Simulation summary

- Al₅BiAs₂Se₃ (Pmm2): SevenNet-l3i5 (machine-learned potential) B0 37 GPa
- BaSr2AlO (P4/mmm): PBEsol B0 40 GPa